{"compound": "Sn2GeSi", "space_group": "P-4m2", "method": "r²SCAN+SOC", "mean atomic volume [Å³ per atom]": 28.0}